Simulation summary

Compound	Symmetry	System	Method	Calculated largest energy gap near the Fermi level [eV]	Calculated E$_{LUMO}$ − E$_{HOMO}$ [eV]	net spin magnetisation per cell [Bohr magnetons]	Largest on-site spin moment [Bohr magnetons]
Y$_{2}$Si$_{2}$O$_{7}$	P2$_{1}$/m	$\mathrm{Ti_{Y}}$, sublattice concentration 1/8	DFT-HSE06	3.369	3.369	1	0.782